At the r2SCAN+rVV10 shifted to the HSE06 gap level, (NH₄)₂Cd₃(SO₄)₃(OH)₂·2H₂O [Cmc2₁] shows a n_a(589 nm) of 1.64, a refractive index for 589 nm light polarised parallel to the b-axis of 1.63 and a refractive index along the c axis at 589 nm of 1.62.
According to r2SCAN meta-GGA, MnPd₂Au₅ intermetallic [Pbam] has a density of electronic states at ε_F of 0.26 per eV per atom.
At the r2SCAN meta-GGA level, Ba2Rh3Sn5 [Ibam] shows a 5p-projected electron count per Ba site in the occupied bands of 6.0, an E_F-referenced center of mass of the occupied Ba 5p partial DOS of -13.36 eV, a 4d-projected electron count per Rh site in the occupied bands of 8.6, an E_F-referenced center of mass of the occupied Rh 4d partial DOS of -2.13 eV, a 5s-projected electron count per Sn site in the occupied bands of 1.5 and an E_F-referenced center of mass of the occupied Sn 5s partial DOS of -7.36 eV.
According to r2SCAN+rVV10, KVPS₅ [C2/m] has a hole mass along the b-axis of 1.0 m_0, a valence-band hole effective mass at an angle of 20° to the reciprocal axis c* of 6.2 m_0 and an effective mass of holes at 20° to the a-axis of 17 m_0.
According to r2SCAN+U, the strontium iron palladium oxide Sr₂FePdO₆ [R-3] has a 3d-projected electron count per Fe site in the occupied bands of 5.6, an E_F-referenced center of mass of the occupied Fe 3d partial DOS of -5.53 eV, a 4d-projected electron count per Pd site in the occupied bands of 7.7, an E_F-referenced center of mass of the occupied Pd 4d partial DOS of -4.12 eV, a 2p-projected electron count per O site in the occupied bands of 5.1 and an E_F-referenced center of mass of the occupied O 2p partial DOS of -2.27 eV.
According to r2SCAN meta-GGA, the niobium copper phosphide NbCuP₂ [Pnma] has a volume-normalized absorption cross section of a small nanosphere in water (400–700 nm) of 12 μm²/μm³ and a volume-normalized absorption cross section of a small nanosphere in water (700–1350 nm) of 4.7 μm²/μm³.
At the r2SCAN meta-GGA level, the niobium chromium boride NbCrB₂ [Amm2] shows a principal component of the electric field gradient at the niobium site of 1.02 ×10²¹ V/m², an EFG asymmetry parameter η at the Nb site of 0.19, a Nb quadrupolar coupling constant C_Q (absolute value) of 7.91 MHz, a maximum niobium nuclear quadrupole resonance (NQR) frequency of 1.31 MHz, a principal component of the electric field gradient at the chromium site of -1.90 ×10²¹ V/m² and an EFG asymmetry parameter η at the Cr site of 0.41.
According to r2SCAN+rVV10 shifted to the HSE06 gap, BiOS [I4/mmm] has a long-wavelength index of refraction of 2.86, an optical dielectric constant of 8.18, an index of refraction at 589 nm of 3.44, a birefringence Δn at long wavelengths of 0.107, a double refraction for 589 nm light of 0.540 and an optical absorption edge at 1 μm⁻¹ (direct transitions only) of 1.98 eV.
According to r2SCAN meta-GGA, Na2PtH2 [I4/mmm] has an E_form of -0.38 eV per atom.
According to r2SCAN meta-GGA, CaY2Mg9 [R-3m] has a Bader volume averaged over Ca sites of 18.2 Å3, a Bader volume averaged over Y sites of 23.9 Å3 and a Bader volume averaged over Mg sites of 25.8 Å3.
At the r2SCAN meta-GGA level, LaBi2O4Te [P4/mmm] shows a density of electronic states at ε_F of 0.14 per eV per atom.
At the r2SCAN+rVV10 level, LiAgPuCl6 [P-31c] shows a cell volume per atom of 24.2 Å^3/atom.